Simulation summary

DFT-r2SCAN predicts that Ba2TiSnO6 (space group P4/mmm) (-2.4% uniaxial strain along [001]) (remark: doubtful) has a direction-averaged hole mass m_h (harmonic mean) of 1.151 m0. WC predicts that tetragonal B2 N1 P1 (space group P-4m2, No. 115) has a direction-averaged hole mass m_h (harmonic mean) of 0.255 m0. DFT-r2SCAN predicts that Na2CO3 (space group P63/mmc) (+4.5% biaxial strain in the (0001) plane, other dimensions held) (remark: doubtful) has a direction-averaged hole mass m_h (harmonic mean) of 2.467 m0. r2SCAN+D3(BJ) gives monoclinic ordered MoSe1.25S0.75 (space group Cm, No. 8) (uniaxial strain ε = -0.5% along [010]) a direction-averaged hole mass m_h (harmonic mean) of 0.862 m0, an E(ε) − E(0) of 0.317 meV per atom and a uniaxial tensile stress (negative in compression) of -0.944 GPa.